Calculated properties

With scalar-relativistic ωB97M-V, we obtain for a free pair of neutral carbon and germanium atoms (lowest-energy state found, with respect to the isolated atoms) (remark: not checked against measurements) an E_int at R = 0.4 Å of 786.8 eV, an E_int at R = 0.45 Å of 556.2 eV, an E_int at R = 0.5 Å of 399.5 eV, an E_int at R = 0.6 Å of 217.8 eV, an E_int at R = 0.7 Å of 126.7 eV and an E_int at R = 0.8 Å of 76.85 eV. With scalar-relativistic r²SCAN, we obtain for an isolated pair of neutral Si and Ni atoms (lowest electronic state found, relative to the separate atoms) (remark: not checked against measurements) an E_int at R = 1.8 Å of -2.634 eV.